First-principles data

HSE06@PBE predicts that HfZr3O8 [I-42m] (+2.25% biaxial strain in the (001) plane) has a calculated E_gap of 5.7 eV.
GFN1-xTB (tight binding) predicts that ordered Sn0.125Si0.375Ge0.5 [Amm2] (-3% biaxial strain in (001), no Poisson relaxation) has an E(ε) − E(0) of 24.03 meV atom⁻¹ and a direction-averaged in-plane stress σip (positive for tension) of -5.727 GPa.
DFT-PBEsol predicts that Al2Nb2CN3 [Cmmm] has a mean density of states in a window of roughly ±0.2 eV centred on EF of 0.246 states/eV per atom.
DFT-PBEsol gives Lu2AgGa [P4/mmm] (at 6 GPa) a lattice parameter a of 3.334 angstrom, a length of lattice vector c of 7.050 angstrom, a density ρ of 11.18 g/cm^3, a nearest-neighbor distance averaged over all atoms of 2.935 angstrom and a mean bond length between the Lu site and its 14 nearest neighbours of 3.138 angstrom.